| Crystal | Symmetry | Case | Functional | Remark | Calculated energy band gap [eV] | measured |
|---|---|---|---|---|---|---|
| F5PbSb | Cc | - | HSEsol | - | 5.5 | - |
| Li3AuS2 (lithium gold sulfide) | R32 | - | HSE12s | - | 3.9 | - |
| V2FeIr9 intermetallic | P4/mmm | - | HSEsol | not the ground state | 0.0 | - |
| tetragonal BaCu2S2 | - | uniaxial strain ∥ [110]: -0.75% | DFT (LDA) | - | 0.4 | unstrained BaCu2S2 (phase not stated): band gap = 2.3 eV |